According to PET-OMAD-S (machine-learned potential), Hf incorporated on the La sublattice (Hf<sub>La</sub>) in orthorhombic LaPd<sub>4</sub>Al (space group Cmmm) (on 1 of 6 sublattice sites) has a substitution energy of 1.2 eV.
According to hybrid DFT (HSE06), tetragonal SrRhAuGa<sub>2</sub> (space group P4/nmm) has a theoretical band gap of 0.0 eV.
At the MACE-MPA-0 (machine-learned potential) level, a neutral H interstitial in Cu6InO8Cl (space group Fm-3m) (32-atom cell, from the pure elements) shows a formation energy of -0.4 eV.
At the SCAN+rVV10 level, tetragonal Sr₄Cu₄SOSe₂F₄ (space group I4mm) (remark: doubtful: it includes the strain energy of another functional's geometry) shows a formation energy of -2.3 eV per atom.
According to SG4, orthorhombic Cu<sub>2</sub>HgGeS<sub>2</sub>Te<sub>2</sub> (space group Fmm2) has a density of states within about 0.2 eV of the Fermi level of 0.116 states/eV per atom.
According to MACE-MPA-0 (machine-learned potential), Bi incorporated on the Te sublattice (Bi<sub>Te</sub>) in tetragonal ordered Cd<sub>0.75</sub>Hg<sub>0.25</sub>Te (space group I-42m) (on 1 of 16 sublattice sites) has a substitution energy of 1.3 eV.
At the DFT (r2SCAN) level, Zn incorporated on the Sc sublattice (Zn<sub>Sc</sub>) in wolframite-type scandium tantalate (on 1 of 4 sublattice sites) shows a substitution energy of 8.2 eV.
At the DFT (r2SCAN) level, Na incorporated on the Ca sublattice (Na<sub>Ca</sub>) in orthorhombic SrCaAg<sub>3</sub> (space group Cmcm) (on 1 of 6 sublattice sites) shows a substitution energy of 0.8 eV.
According to hybrid DFT (HSE06), tetragonal LaRhNiGa<sub>2</sub> (space group P4/nmm) has a density of states within about 0.4 eV of the Fermi level of 0.428 states/eV per atom.
According to DFT-PBEsol, a neutral missing Pt atom (v<sub>Pt</sub>) in rhombohedral SrPtAuIn (space group R3m) (32-atom supercell, referenced to the pure elements) has a formation energy of 0.9 eV.
At the HSEsol level, monoclinic Mg<sub>2</sub>TaN<sub>3</sub> (space group C2/c) shows a theoretical smallest direct gap of 3.418 eV and a hole mass (harmonic mean over directions) of 0.588 m_e.
At the PET-MAD-S 1.6 (machine-learned potential) level, tetragonal Li<sub>2</sub>InSbSe<sub>4</sub>(100) surface (space group I-4m2) (13.9-Å-thick slab) shows a surface energy of 0.3 J/m².
According to HISS+SOC, trigonal YbAl<sub>2</sub>Si<sub>2</sub>(11-20) surface (space group P-3m1) (4.1-Å-thick slab) (remark: doubtful: this k-mesh is coarse for a metal) has an ionization energy of 4.7 eV.
At the hybrid DFT (HSE06) level, a neutral missing Ir atom (v<sub>Ir</sub>) (site 1 of 2) in orthorhombic Ti<sub>3</sub>Nb<sub>3</sub>Ir<sub>2</sub> (space group Pmm2) (32-atom supercell, referenced to the pure elements) (remark: doubtful: it includes the strain energy of another functional's geometry) shows a formation energy of 5.5 eV.
At the r2SCAN+rVV10 level, the (010) surface of Mg2Cd3Se2Te3 (space group Imm2) (6.7 Å film) shows an electron affinity of 3.8 eV.
According to MACE-MPA-0+D3(BJ) (machine-learned potential), a sheet of Ga6Te4SeS (space group Cm) (1 layer) has a formation energy of -0.3 eV per atom.
According to DFT (r2SCAN), a neutral missing In atom (v<sub>In</sub>) in trigonal AuInSb (space group P3m1) (simulation box of 27 atoms) has a mean outward shift of the defect site's first shell of neighbours of -0.212 Å and a largest shift of a host atom of 2.116 Å.
At the DFT (LDA) level, a sheet of AsP3 (space group Cm) (2 layers) (remark: doubtful) shows an electron affinity of 5.0 eV.
At the DFT-PBEsol level, hexagonal CaY<sub>3</sub> (space group P6<sub>3</sub>/mmc) shows a density of states within about 0.2 eV of the Fermi level of 2.025 states/eV per atom.
According to DFT-PBEsol, a (110) film of Y2ZnIn (about 10 Å thick) has a work function of 3.7 eV.
According to DFT (r2SCAN), B substituting for C (next to 3 Mo and 3 Ta) in Ta2Mo5C3N4 (space group P-6m2) (11.1% B) has a density of states within about 0.4 eV of the Fermi level of 0.424 states/eV per atom.
At the SG4 level, cubic CaAuAgIn (space group F-43m) shows a bulk modulus of 72 GPa.
According to hybrid DFT (HSE06), a (101) slab of tetragonal manganese aluminum (MnAl) (space group P4/mmm) (10.7-Å-thick slab) has a density of states within about 0.2 eV of the Fermi level of 0.390 states/eV per atom, a spin polarisation near the Fermi level of -16.43 % and a largest spin moment on one atom of 3.888 μB.
According to hybrid DFT (HSE06), tetragonal ordered Ta<sub>0.2</sub>Nb<sub>0.8</sub>(001) surface (space group I4/m) (9.8-Å-thick slab) (remark: doubtful: it includes the strain energy of another functional's geometry) has a surface energy of 2.4 J/m².